hexagonal BN, Mg_B-B_N associate, at the measured lattice, charge -1, atom: Mg with 3 N at 1.93 to 2.24 Å and 1 B at 2.31 Å, part of the defect
functional: PBEsol ΔSCF on r2SCAN geometries
remark: such values missed their lab check, which had only other elements; the frozen core may make Mg's shifts 10 to 20% too large; less sure, as charge may have moved towards the hole
Mg 2p XPS chemical shift vs. Mg on the B site (q = -1): 1.39 eV

a-InGaZnO (In:Ga:Zn = 3:2:1), O atom (of a hydroxyl; neighbours Ga at 2.04 Å (which has 5 O), Zn at 2.19 Å (5 O), In at 2.21 Å (7 O); H at 0.974 Å; 0.97 Å from the defect) at interstitial H (charge +1; as a hydroxyl; nearest metals Zn at 2.3 Å, Ga at 2.4 Å, In at 2.6 Å, Ga at 3.0 Å and In at 3.0 Å), 1 eV broadening, energy scale calibrated to ZnO's measured peak
functional: r2SCAN with half a core hole
remark: such values missed their lab check; a learned potential made the glass
O K-edge absorption onset at a cross section of 0.25 Mb: 533.71 eV
normalized first moment of the O K-edge XAS spectrum over 528–548 eV: 540.23 eV
E_peak (O K-edge XAS, peak 1 of 3): 536.7 eV
energy position of oxygen K-edge XANES peak 2 of 3: 539.0 eV
position of the 3rd of 3 oxygen K-edge X-ray absorption peaks: 542.0 eV

TaN (P-62m), I_i, another low site, I takes a site of N and pushes that atom out, I next to 5 Ta and 5 N, host Ta/N displaced off the lattice sites, 0.41 Å from the nearest ideal N site
functional: PBEsol on rescaled r2SCAN geometries
remark: not checked against measurements; the small cell strains the interstitial, raising its energy
relative energy (above r2SCAN's most stable site, which has I next to 5 Ta and 5 N, host Ta/N displaced off the lattice sites; without zero-point energy): 0.14 eV

trimethylsilylated α-cristobalite SiO2(101) (2.4 OSiMe3/nm², 2.4 OH/nm²), band of the symmetric C-H stretch of CH3 bonded to Si (2 modes per cell) at the reacting site before the step O-H* + SiMe3(NMe2) → O-SiMe3* + HNMe2, 1.6 nm² cell
functional: GGA-PBEsol
remark: one of several forms of this termination
mean bond length ⟨r⟩ of the stretching bonds: 1.104 angstrom

non-crystalline In-Zn oxide of metal composition In:Zn = 1:5, O atom (bonded to 4 Zn; 3.13 Å from the defect) at an O vacancy (charge +2; the missing O was bonded to 1 In and 2 Zn; nearest metals In at 2.1 Å, Zn at 2.3 Å, Zn at 2.4 Å, Zn at 3.1 Å and Zn at 3.1 Å)
functional: r²SCAN
remark: not checked against measurements; a learned potential made the glass; without the cell's charged background, about 0.2 eV higher per unit of positive charge; with the core hole its sign may differ
initial-state contribution to the O 1s binding energy shift from the average over O atoms in the defect-free film: 0.03 eV
initial-state O 1s core-level binding energy shift relative to the same atom in the defect-free structure: 0.25 eV

MIM structure with a monoclinic HfO2(010) dielectric, TiN(001) electrodes and 7.5 × 10¹⁴ cm⁻² of excess O, O atom (bonded to 1 H at 0.99 Å, 1 Ti at 2.04 Å and 2 Hf at 2.25 to 2.51 Å; bonded to the added H; 2.2 Å into the monoclinic HfO2(010) from the electrode's outer plane) at interstitial H (2.1 Å into the monoclinic HfO2(010) from the electrode's outer plane) in a stack
functional: LAK ΔSCF on r2SCAN geometries
remark: atoms' shifts narrowly missed their lab check; one small model of the interface; the oxide's binding energies are probably too high
O 1s BE (vs. E_F, calibrated to one measured line): 531.25 eV

the reaction RuH2(PF3)4* → RuH(PF3)4* + H* on Al-terminated RuAl(100) precovered with 13.6 H per nm², 1.61 nm² cell
functional: harmonic transition-state theory on optB88-vdW//rev-vdW-DF2
remark: the same calculation in rev-vdW-DF2 missed its lab check on clean surfaces' barriers; any barrier to entering the layer is left out; only an estimate, as no saddle converged; may be too fast, as any rise to the separated fragments isn't counted
log10 of the reactive sticking probability at 300 °C, assuming no blocking by the layer: 0.0

glassy Ga2O3, O atom (bonded to 3 Ga; 3.06 Å from the defect) at an O vacancy (charge 0; the missing O was bonded to 3 Ga; nearest metals Ga at 1.6 Å, Ga at 1.8 Å, Ga at 2.1 Å, Ga at 3.1 Å and Ga at 3.3 Å)
functional: HSE06 on r2SCAN geometries
remark: such values missed their lab check; a learned potential made the glass
¹⁷O quadrupolar coupling constant C_Q: 5.04 MHz

tetragonal GeO2, Ag_Ge, net spin 1 μB at charge 0 and 2 μB at charge -1
functional: HISS
remark: such barriers missed their lab check, and real ones can be far lower
classical activation energy for electron capture at charge 0, from the CC diagram: 0.96 eV
Marcus activation energy for electron capture by the defect in charge state 0: 1.23 eV
Marcus hole-capture barrier, q = -1: 0.13 eV

SiH2I on Ni-terminated δ-Ni2Si(100) (b < a < c setting) with 5.7 Cl nm⁻² preadsorbed, 1.05 nm² cell
functional: rev-vdW-DF2
closest Si(ads)–Ni(surf) contact: 2.29 angstrom
closest I(ads)–Ni(surf) contact: 2.52 angstrom
d_Si–H of the adsorbed species: 1.49 angstrom
d_Si–I of the adsorbed species: 2.64 angstrom

interstitial H near the interface of orthorhombic HfO2(100) on amorphous SiO2, 4.0 Å into the orthorhombic HfO2 from interface 2, bonded to 1 O at charge +1, bonded to 3 Hf at charge -2
functional: HSE
remark: one site in one model; its depth differs with its charge; this method missed its lab check
isotropic part of the 177Hf hyperfine tensor at the atom with the largest spin, charge state -2: 1.2 MHz

a-SiO2 on rutile SnO2(101), model's only Si atom bonded to five O in the amorphous SiO2 in a stack
functional: PBEsol on HSE06 geometries
remark: atoms' shifts narrowly missed their lab check; one small model of the interface; the frozen core made Si's shifts 12% too large in test molecules
Si 2p initial-state CLS with respect to the average line position in the a-SiO2 interior: 0.58 eV

Ru-site Ta in amorphous Ru50Ti50, mean over sites
functional: PBEsol on r2SCAN geometries
remark: not checked against measurements; a learned potential made the glass
substitutional formation energy referenced to bulk Ta and bulk Ru: 0.64 eV

tetragonal SrTiO3, Mo_Ti, charge +1, spin 1/2, about C1 symmetry
functional: HSE
remark: some of the distortion may be the host's own
summed spin population Σρ(Mo): 0.71 electrons
summed spin population Σρ(O): 0.19 electrons
summed spin population Σρ(Sr): 0.01 electrons
summed spin population Σρ(Ti): 0.10 electrons

(000-1) face of 4H-SiC with one H on each top C atom, after adsorbing 2.0 HF units per nm², reaction HF(g) → HF(surface, split or whole), 0.98 nm² cell
functional: HSE06//r2SCAN+rVV10
remark: r2SCAN+rVV10 missed its lab check on metals; a rebuilt layer, which a real surface needn't reach; on the hexagonally stacked one of this polytype's two terraces
mean energy change of the reaction on going from zero to this coverage: -0.65 eV
ΔE_r averaged over the coverage interval starting at 1.0 nm⁻² and ending at this coverage: -0.62 eV

hydroxylated wurtzite ZnO(10-10) with 3.0 on-top OH, 3.0 μ-OH and 3.0 H2O per square nanometre, surface Zn atom (bonded to 4 O, and to O of the adsorbate; 1.3 Å below the adsorbate-free surface's top heavy atom) beside reacted hexafluoroacetylacetone (enol) (split into C5HF6O2 (on Zn) and H (on O)), coverage 0.75 per nm²
functional: r2SCAN ΔSCF on r2SCAN+rVV10 geometries
remark: its lab check passed, but had no case like this; other products may be lower
Zn 2p3/2 BE shift from the substrate signal: 0.35 eV
initial-state contribution to the Zn 2p3/2 core-level shift relative to the substrate peak: -0.20 eV
screening component of the substrate-referenced zinc 2p3/2 binding-energy shift: 0.55 eV

layered hexagonal phase of ZnO with a calcium cation fraction of 25%, constrained to stay flat, clamped to the wurtzite phase's (0001) plane at 0% biaxial strain, one quasi-random Zn36Ca12O48 cell
functional: GGA-PBEsol
remark: not checked against measurements
a: 3.365 angstrom
c-axis length: 4.895 angstrom

OsSi (Pm-3m), freestanding 3.09-nm-thick (100)-oriented thin film, 21 atomic layers, both faces Si-terminated, 300 K, current along [011]
functional: RPBE on rescaled r2SCAN geometries
remark: not checked against measurements; functionals differ widely on its moments
width-normalized ballistic conductance: 19.5 G₀/nm
ballistic conductance per unit area: 0.484 ×10¹⁵ S/m²
bulk-normalized ballistic conductance per area: 1.01
bulk-normalized conductivity (CRTA, same τ as bulk): 0.700

an extra W atom in amorphous HfO2, charge +2, Fermi level at mid-gap, mean over cells' lowest sites
functional: HSE06 on r2SCAN geometries
remark: not checked against measurements; a learned potential made the glass
solution energy with a gas-phase W atom as reference: -5.34 eV

AlN, V_N-Hf_Al associate, net spin 0 μB at charge +2 and 1 μB at charge +1
functional: HISS
remark: the pair isn't bound at some charges; such values missed their lab check
Franck–Condon energy E_FC in final charge state +2, from the ground-state geometry of initial charge state +1: 0.78 eV
electron–phonon coupling strength (Huang–Rhys factor) in charge state +2, from the geometry of charge state +1: 15
ħω_eff, charge state q = +2, along the +2/+1 configuration coordinate: 44 meV
Franck–Condon energy E_FC in final charge state +1, from the ground-state geometry of initial charge state +2: 0.79 eV
electron–phonon coupling strength (Huang–Rhys factor) in charge state +1, from the geometry of charge state +2: 15
ħω_eff, charge state q = +1, along the +2/+1 configuration coordinate: 46 meV

clean (0001) face of α-phase Al2O3, band of the antisymmetric C-H stretch of CH3 bonded to Si (5 modes per cell) at the reacting site after the step SiMe3Cl → SiMe3* + Cl*, 1.4 nm² cell
functional: rev-vdW-DF2
remark: not checked against measurements; other bonds also changed, which the equation doesn't show; the product may have lower forms
per-cell infrared absorption intensity for light polarized normal to the surface: 11 km/mol

non-crystalline In-Ga oxide of metal composition In:Ga = 2:1, O atom (bonded to 3 In and 1 Ga; 3.74 Å from the defect) at an O vacancy holding one H (charge -1; as H on metal; the missing O was bonded to 2 In and 1 Ga; nearest metals Ga at 1.5 Å, In at 2.0 Å, In at 2.6 Å, In at 3.2 Å and Ga at 3.2 Å)
functional: r²SCAN
remark: such values missed their lab check; a learned potential made the glass; it may ionize in a larger cell; metals trap two of the electrons, and in HSE06 such forms are almost never as stable as charge +1; the sign means little, as η is near 1
¹⁷O quadrupolar coupling constant C_Q: 2.37 MHz
η_Q: 0.92

non-crystalline Ga-Zn oxide of metal composition Ga:Zn = 1:2, O atom (bonded to 1 Ga and 3 Zn at 1.84 to 2.19 Å), defect-free, quenched sample 5
functional: r²SCAN
remark: such values missed their lab check; a learned potential made the glass
¹⁷O quadrupolar coupling constant C_Q: -2.06 MHz
η_Q: 0.60

single platinum adatom at the B-type step edge, with its triangular microfacet, on rhodium (111)
functional: transition-state theory on PBEsol
remark: the same calculation in r2SCAN+rVV10 missed its lab check on barriers
k_edge per path for hopping along the step foot (T = 25 °C): 0.011 s⁻¹
k_edge per path for hopping along the step foot (T = 100 °C): 7.8 s⁻¹
k_edge per path for hopping along the step foot (T = 250 °C): 14000 s⁻¹
k_edge per path for hopping along the step foot (T = 400 °C): 850000 s⁻¹